Simulation summary

1. LiO4Cl (I-42m): HSE06 (remark: doubtful: it relaxed to a cell whose proportions differ from the given one's by over 8%) computed band gap 8.23 eV
2. ScAuF4 (P4/mmm): WC volume 12.8 Å³/atom
3. CsAlSe3 (Cc), +1.6% biaxial strain in the (001) plane, other dimensions held: r2SCAN energy relative to the unstrained cell 1.383 meV/atom, mean in-plane stress, positive in tension 0.396 GPa
4. Mg3NBi (Pm-3m): LDA lowest optical phonon at the zone centre (negative if imaginary) 142.8 cm⁻¹
5. SrAg2Zn (R-3m, #166): PBEsol phonon-limited resistivity at 300 K 11.2 μΩ cm
6. CaPdCuZn (R3m, #160): PET-MAD-S 1.6 (machine-learned potential) bulk modulus 58 GPa
7. ordered Mg0.25Cd0.75Se0.25S0.75 (R3m, #160): WC computed band gap 1.28 eV
8. Sb2S2Se (R-3m, #166), -2.25% biaxial strain in the (0001) plane: rVV10 (remark: without LO-TO splitting) highest zone-center phonon frequency 273 cm-1
9. Ga4CN2O (I-42m, #121): BLYP volume 12.7 Å³/atom
10. ZnTlAlSe3Te (P1, #1): PET-OMAD-S (machine-learned potential) volume 26.9 Å³/atom
11. ordered In0.2Al0.8Sb (I-4, #82): LDA computed smallest direct gap 1.152 eV
12. Hf2Nb5VS12 (P1, #1): r2SCAN volume 21.1 Å³/atom
13. ordered Rb0.5K0.5F (Fm-3m, #225): PBEsol (remark: without LO-TO splitting) highest zone-center phonon frequency 193 cm-1
14. AgMgSn (I4mm, #107), on the lattice of AgInSn: r²SCAN+SOC (remark: doubtful) mean Fermi velocity 10.36 10⁵ m/s
15. Sn3S4Se2 (P3m1, #156): rVV10 elastic constant C33 32.77 GPa, elastic constant C44 9.70 GPa, Poisson's ratio (Hill average) 0.272, hole mass (harmonic mean over directions) 0.827 m_e
16. RhBr3 (C2/m): HSE06+D3 computed band gap 2.62 eV